r2SCAN predicts that Sr3TbRhO6 (space group R-3c, rhombohedral) (remark: 4f levels left out) has a calculated bandgap of 2.6 eV.
r2SCAN gives the B 1s core level of Mo2RuB2 (space group Pnnm, orthorhombic) (reference: ZrB2, in space group 191) a Fermi-level-referenced binding energy (BE) of 188.24 eV, a core-electron binding energy shift (ΔCEBE) of 0.34 eV, an initial-state core-level shift of 0.52 eV and a core-hole screening contribution to the binding energy shift of -0.18 eV.
r2SCAN gives L12 Cu3Ag (at 600 K) (remark: metallic, and in good metals electrons carry most of the heat; by r2SCAN, their part is 290 W/(m K) at 300 K; the lattice part leaves out scattering by electrons, so may be too high) a κph of 1.9 W/m-K, a monoisotopic lattice thermal conductivity of 1.9 W/m-K, a κL at 100 nm grain size of 1.7 W/m-K, a thermal diffusivity of the lattice of 0.59 mm²/s, a volumetric specific heat at constant volume of 3.16 MJ/(m³ K) and an anharmonic phonon linewidth as a percentage of phonon frequency (weighted by heat capacity) of 7.9.
r2SCAN predicts that Li2PbGeS4 (space group I-42m) has an ordinary refractive index of 2.584 and a refractive index for light polarized along the c axis of 2.595.
r2SCAN predicts that BiB3O6 (space group Pca21, orthorhombic) has a ΔE_hull of 0.0 meV/atom, an E_coh per atom of 6.10 eV/atom, a crystallographic density Dx of 6.35 g/cm3 and a SOC-corrected formation energy of -2.255 eV/atom. When BiB3O6 (C2) is measured, the density is 4.8969 g/cm³ (single crystal).
r2SCAN predicts that WZ GaAs has a static k value of 13. Experimentally, GaAs (cubic, F-43m) has a static permittivity of 13.1.
r2SCAN predicts that Ba2CaF6 (space group Immm) has a maximum phonon frequency of 395 1/cm, a highest longitudinal-optic mode frequency at the Brillouin zone centre of 395 1/cm, a centroid of the phonon DOS of 200 1/cm, a Debye temperature from the first moment of the phonon density of states of 383 K, a width of the widest forbidden frequency range between phonon bands of 0 1/cm and a phonon zero-point energy EZP of 37.1 meV/atom.
r²SCAN+rVV10 and r²SCAN gives WMo2Se2S4 (space group P3m1) a strongest infrared line wavenumber of 377 1/cm, an infrared intensity IIR of the strongest IR-active phonon of 37.0 km/mol, an infrared intensity sum of 112 km/mol and a max. polar LO freq. of 466 1/cm.
r2SCAN predicts that LaGaOSe2 (space group Pca21, orthorhombic) has an average vibrational frequency of the lanthanum atoms of 125 1/cm, an average vibrational frequency of the gallium atoms of 177 1/cm, an average vibrational frequency of the oxygen atoms of 343 1/cm and an average vibrational frequency of the selenium atoms of 145 1/cm.
r2SCAN predicts that PdF3 (space group R-3c) (remark: In frozen waves, with the same functional and other k-points, the mode nearest to the one at 531i cm⁻¹ lies at 493i, so that frequency is doubtful; In frozen waves, with the same functional and other k-points, the mode nearest to the one at 197i cm⁻¹ lies at 111i, so that frequency is doubtful) has a B0 of 36 GPa.
r2SCAN predicts that BaPdIrO6 (space group P312, trigonal) has an average second-order on-site IFC of Ba atoms of 77 N/m, an average second-order on-site IFC of Pd atoms of 555 N/m, an average second-order on-site IFC of Ir atoms of 701 N/m and an average second-order on-site IFC of O atoms of 214 N/m.
r²SCAN+rVV10 predicts that ScSe3 (space group Cmcm, orthorhombic) has a one-dimensional r.m.s. amplitude of vibration of scandium atoms at 298 K of 0.089 Å and a one-dimensional r.m.s. amplitude of vibration of selenium atoms at 298 K of 0.093 Å.
r²SCAN + SOC gives free carriers (electrons) in rock-salt LaN (space group Fm-3m, cubic) (remark: The undoped crystal's own electrons and holes change the coefficient by 10 μV/K or more up to 10¹⁹ per cm³ at 300 K, up to 10²⁰ at 600 K and up to 10²⁰ at 900 K, and the second set's often at heavier doping and lower temperature too. Those values hang on the gap, and on giving electrons and holes the same relaxation time. r2SCAN usually makes a gap too narrow. HSE06 gives these bands a gap of 0.65 eV) an absolute Seebeck coefficient S(T = 900 K) at doping level N = 1e+18 cm⁻³ of -58 μV K⁻¹, an absolute Seebeck coefficient S(T = 900 K) at doping level N = 1e+19 cm⁻³ of -69 μV K⁻¹, an absolute Seebeck coefficient S(T = 900 K) at doping level N = 1e+20 cm⁻³ of -134 μV K⁻¹ and an absolute Seebeck coefficient S(T = 900 K) at doping level N = 1e+21 cm⁻³ of -79 μV K⁻¹.
HSE06 + SOC predicts that Ag2ZnSnTe2S2 (space group Fmm2, orthorhombic) has an intrinsic carrier conc. (T = 300 K) of 5.5e+16 cm⁻³, an intrinsic carrier conc. (T = 600 K) of 1.9e+18 cm⁻³ and an intrinsic carrier conc. (T = 900 K) of 9.1e+18 cm⁻³.
r²SCAN+rVV10 gives Sr5Bi2Te2S6 (space group P-3m1, trigonal) (at 300 K) a median phonon group velocity (heat-carrying modes, minimum-κ direction) of 1.8 km/s and a median τ of heat-carrying phonons along the direction of lowest κ of 120 ps.
r2SCAN gives K4SiO4 (space group P21/c) a clamped-ion dielectric permittivity ε(∞) of 2.49, a vibrational part of the static dielectric constant of 4.65, a refractive index n of 1.58, a birefringence of 0.008, a sub-bandgap reflectance of 0.050 and an electronic polarisability of 12.5 Å³ per formula unit.
r2SCAN gives PbTi2O5 (space group Pmmn, orthorhombic) a formation enthalpy of -2.8 eV/atom.
HSE06 + SOC gives holes in wolframite-type ScTaO4 (space group P2/c) an absolute Seebeck coefficient S(T = 900 K) at doping level N = 1e+18 cm⁻³ of 882 μV K⁻¹, an absolute Seebeck coefficient S(T = 900 K) at doping level N = 1e+19 cm⁻³ of 684 μV K⁻¹, an absolute Seebeck coefficient S(T = 900 K) at doping level N = 1e+20 cm⁻³ of 486 μV K⁻¹ and an absolute Seebeck coefficient S(T = 900 K) at doping level N = 1e+21 cm⁻³ of 289 μV K⁻¹.
r²SCAN + SOC predicts that holes in the valence band of Sr5Si3 (space group I4/mcm, tetragonal) (remark: The undoped crystal's own electrons and holes change the coefficient by 10 μV/K or more up to 10²¹ per cm³ at 300 K, up to 10²¹ at 600 K and up to 10²¹ at 900 K, and the second set's often at heavier doping and lower temperature too. Those values hang on the overlap, and on giving electrons and holes the same relaxation time. r2SCAN can close a real gap. HSE06 gives these bands no gap) has a maximum power factor per unit relaxation time (PF/τ) at room temperature of 0.47 ×10¹⁰ W/(m K² s), a maximum power factor per unit relaxation time (PF/τ) at 600 K of 0.69 ×10¹⁰ W/(m K² s) and a maximum power factor per unit relaxation time (PF/τ) at 900 K of 0.40 ×10¹⁰ W/(m K² s).
HSE06 + SOC gives Sr2SnBiP (space group P21/m) a 300 K conductivity-to-relaxation-time ratio (undoped) of 0.00056 ×10¹⁸ per Ω m s, a 600 K conductivity-to-relaxation-time ratio (undoped) of 0.082 ×10¹⁸ per Ω m s and a 900 K conductivity-to-relaxation-time ratio (undoped) of 0.55 ×10¹⁸ per Ω m s.
r²SCAN+U gives monoclinic NiWO4 (at 300 K) a κph of 9.2 W/m-K, a monoisotopic lattice thermal conductivity of 9.3 W/m-K, a κL at 100 nm grain size of 6.0 W/m-K, a thermal diffusivity of the lattice of 3.2 mm²/s, a volumetric specific heat at constant volume of 2.84 MJ/(m³ K) and an anharmonic phonon linewidth as a percentage of phonon frequency (weighted by heat capacity) of 1.6.
r²SCAN and r²SCAN+rVV10 gives BaZnOTe (space group P63mc, hexagonal) (remark: signs depend on the cell's orientation) an electro-optic tensor element r33 of -5.09 pm/V, an electro-optic tensor element r13 of 0.14 pm/V and an electro-optic tensor element r51 of 0.10 pm/V.
r2SCAN gives Ca3HfZr2N6 (space group C2/m) (at 600 K) a κL,a of 3.6 W/m-K, a phonon thermal conductivity along b of 5.1 W/m-K and a lattice thermal conductivity κl in the c direction of 3.5 W/m-K.
r²SCAN + SOC predicts that free carriers (electrons) in rock-salt ZnO (space group Fm-3m, cubic) has an absolute Seebeck coefficient S(T = 300 K) at doping level N = 1e+18 cm⁻³ of -299 μV K⁻¹, an absolute Seebeck coefficient S(T = 300 K) at doping level N = 1e+19 cm⁻³ of -125 μV K⁻¹ and an absolute Seebeck coefficient S(T = 300 K) at doping level N = 1e+20 cm⁻³ of -32 μV K⁻¹.